{"formula": "NbAu2", "sg": "P6/mmm", "case": "Sb substitutional on Au (Sb_Au), 1 in 18", "xc": "MACE-MPA-0 (machine-learned potential)", "substitution energy [eV]": 0.76}
{"formula": "SnGe7Se8", "sg": "Pm", "xc": "LDA", "calculated widest gap near the Fermi level [eV]": 0.404, "calculated gap between filled and empty levels [eV]": 0.404}